First-principles data

| Compound | Space group | Method | Result |
|---|---|---|---|
| MgSbF6 | R-3 | DFT-r2SCAN | closest Mg–F contact distance 1.99 Å; closest Sb–F contact distance 2.04 Å |
| SrFeIrP<sub>2</sub> | I-4m2 | DFT-r2SCAN | closest Fe–P contact distance 2.31 Å; closest Ir–P contact distance 2.31 Å; closest Sr–P contact distance 3.28 Å |
| Ca<sub>3</sub>InAs<sub>2</sub>N | Immm | DFT-r2SCAN | closest In–N contact distance 2.21 Å; closest Ca–N contact distance 2.30 Å; closest Ca–As contact distance 3.00 Å |
| Fe<sub>6</sub>Rh<sub>5</sub>Pt | P2/m | DFT-r2SCAN | closest Fe–Rh contact distance 2.58 Å; closest Fe–Pt contact distance 2.61 Å |
| LiAc<sub>3</sub>Co<sub>2</sub>O<sub>9</sub> | P-3m1 | r2SCAN+U | closest Co–O contact distance 1.82 Å; closest Li–O contact distance 2.05 Å; closest Ac–O contact distance 2.74 Å |
| GaRhF6 | C2/m | r2SCAN+rVV10 | closest Ga–F contact distance 1.88 Å; closest Rh–F contact distance 1.97 Å |
| C18H14O2S2 | P-1 | r2SCAN+rVV10 | closest C–H contact distance 1.08 Å; closest C–O contact distance 1.23 Å; smallest carbon–carbon separation d<sub>min</sub> 1.36 Å; closest C–S contact distance 1.72 Å |
| CaLa<sub>3</sub>Rh<sub>2</sub> | C2/m | DFT-r2SCAN | closest La–Rh contact distance 2.81 Å; closest Ca–Rh contact distance 2.93 Å |
| Ho<sub>4</sub>O<sub>4</sub>(BO<sub>3</sub>)Cl | P2<sub>1</sub>/c | DFT-r2SCAN | closest B–O contact distance 1.36 Å; closest Ho–O contact distance 2.19 Å; closest Ho–Cl contact distance 2.85 Å |
| Mg6NiAu5 | Cmmm | DFT-r2SCAN | closest Mg–Au contact distance 2.73 Å; closest Mg–Ni contact distance 2.73 Å |
| Sr<sub>4</sub>HgF<sub>10</sub> | I4/m | DFT-r2SCAN | closest Hg–F contact distance 2.44 Å; closest Sr–F contact distance 2.49 Å |
| C<sub>2</sub>H<sub>2</sub>CuN<sub>3</sub> | P-1 | r2SCAN+rVV10 | closest C–H contact distance 1.08 Å; closest C–N contact distance 1.32 Å; closest Cu–N contact distance 1.92 Å |
| K2SrMgBr6 | P21/c | r2SCAN+rVV10 | closest Mg–Br contact distance 2.67 Å; closest Sr–Br contact distance 3.00 Å; closest K–Br contact distance 3.25 Å |
| Sc<sub>2</sub>RuAl | Fm-3m | DFT-r2SCAN | closest Sc–Al contact distance 2.84 Å; closest Sc–Ru contact distance 2.84 Å |
| Ti<sub>9</sub>Nb<sub>4</sub>Al<sub>11</sub> | Cmmm | DFT-r2SCAN | closest Ti–Nb contact distance 2.70 Å; smallest aluminum–aluminum separation d<sub>min</sub> 2.76 Å; smallest titanium–titanium separation d<sub>min</sub> 2.79 Å |
| Ti-Mo-Ir compound TiMoIr₆ | P4/mmm, No. 123 | DFT-r2SCAN | smallest iridium–iridium separation d<sub>min</sub> 2.70 Å; closest Mo–Ir contact distance 2.72 Å; closest Ti–Ir contact distance 2.73 Å |